Computed values

orthorhombic C$_{8}$H$_{8}$Cl$_{2}$N$_{4}$Zn (space group Ccce, orthorhombic), p-type carriers | r2SCAN + SOC | Seebeck coefficient S at T = 900 K and doping concentration 1e+18 cm⁻³ 762 uV/K | Seebeck coefficient S at T = 900 K and doping concentration 1e+19 cm⁻³ 564 uV/K | Seebeck coefficient S at T = 900 K and doping concentration 1e+20 cm⁻³ 366 uV/K | Seebeck coefficient S at T = 900 K and doping concentration 1e+21 cm⁻³ 166 uV/K